DFT results

Crystal & Space group & Theory & Hole mass (harmonic mean over directions) [m_e] & Shear modulus (Hill average) [GPa] & Young's modulus (Hill average) [GPa] & Poisson's ratio (Hill average) & Longitudinal speed of sound in a polycrystal [km/s] \\
\hline
InAlS₂ & C2/c & DFT (PBEsol) & 0.507 & 11.25 & 29.10 & 0.294 & 3.241 \\